Calculated properties

Σ3 (112)[1-10] symmetric tilt CSL boundary in CsCl-type NiAl with Al substituted by Mo, one solute per 0.80 nm² of boundary area by r2SCAN (remark: not checked against measurements) => segregation energy from a substitutional site in bulk NiAl (negative if bound) (most stable site) -0.27 eV